According to r2SCAN, NaLaC2N4 (No. 97) has an E_form of -0.8 eV/atom. At the r²SCAN+rVV10 level, AlMoSb11As11Te36 (P1) shows a bulk modulus K of 24 GPa.